MACE-MPA-0 (machine-learned potential) predicts that Hg5PbSe6 (space group C2/m, #12) has a formation energy per atom of -0.2 eV/atom.
r²SCAN gives CuHfF6 (space group R-3) (remark: doubtful: it includes the strain energy of another functional's geometry) a formation energy per atom of -3.1 eV/atom.